| Formula | Space group | Case | Functional | Remark | Result | experimental value |
|---|---|---|---|---|---|---|
| CoNb | Pm-3m | on the lattice of CoV | r2SCAN | - | electronic density of states near the Fermi level (within about 0.2 eV) 0.427 states/eV per atom; mean Fermi speed 6.290 10⁵ m/s; spin polarization near EF 32.12 %; maximum local spin moment 1.495 μ_B | - |
| trigonal ordered Mg0.25Zn0.75S0.75Te0.25 | P3m1, no. 156 | - | HSE06 | doubtful: it includes the strain energy of another functional's geometry | heat of formation -0.95 eV per atom | - |
| monoclinic NaHSe | C2/m, no. 12 | - | HSE06+D3(BJ) | doubtful | extinction coefficient k at 193 nm 1.024 | - |
| BaRuO3 | P21/m | - | MACE-MPA-0 (machine-learned potential) | - | heat of formation -1.79 eV per atom | - |
| Ir3Rh3Al2 | Pmmm | - | HSE06 | - | calculated band gap Eg 0.00 eV | - |
| chalcopyrite CdSnP2 | I-42d, no. 122 | +1% equibiaxial strain in (100) | r2SCAN | - | volume 25.7 Å3/atom | - |
| monoclinic PtCu5 | C2/m, no. 12 | - | PBEsol | - | electronic density of states near the Fermi level (within about 0.2 eV) 0.328 states/eV per atom | - |
| cubic SnSTe | F-43m, no. 216 | fixed ReSTe cell | revTPSS | - | electronic density of states near the Fermi level (within about 0.4 eV) 0.315 states/eV per atom | - |
| orthorhombic PdSiS | Pca21, no. 29 | - | GLLB-SC | - | calculated band gap Eg 0.69 eV | - |
| monoclinic AuPb4P2 | C2/m, no. 12 | - | WC | - | electronic density of states near the Fermi level (within about 0.2 eV) 0.350 states/eV per atom | - |
| tetragonal ordered BaSn0.5Ge0.5O3 | P4/mmm, no. 123 | +1.2% equibiaxial strain in (001) | rSCAN | - | E_strain 3.422 meV atom⁻¹; average in-plane stress (tensile positive) 3.715 GPa | - |
| wurtzite GaP | - | [1-100], [11-20] shear strain component = +3.38% | LMBJ | - | me* 0.37 m₀ | GaP (F-43m): electron mass = 0.25 m_e (n-type, cyclotron mass, B along [100], pulsed-field cyclotron resonance) |
| Na2Co2TeO6 | C2/m | - | r2SCAN | - | mean NN distance 2.029 angstrom; β (conventional cell) 108.5 °; average Na-site bond length (2 nearest neighbors) 2.333 angstrom | - |
| Nb2Ru5Al | Pmmm | - | r2SCAN | - | electronic density of states near the Fermi level (within about 0.2 eV) 0.845 states/eV per atom | - |
| rhombohedral InGaAl5P7 | R3m, no. 160 | -1% equibiaxial strain in (0001) | HSE06 | - | a 3.873 angstrom; unit cell dimension c 67.52 angstrom; theoretical density 3.046 g cm⁻³; mean NN distance 2.374 angstrom; distance from phosphorus to the closest atom in its first coordination shell 2.351 angstrom; largest P–ligand distance in the first coordination shell 2.543 angstrom | - |
| rhombohedral CaPtGe2 | R-3m, no. 166 | - | LDA | doubtful: it includes the strain energy of another functional's geometry | heat of formation -0.71 eV per atom | - |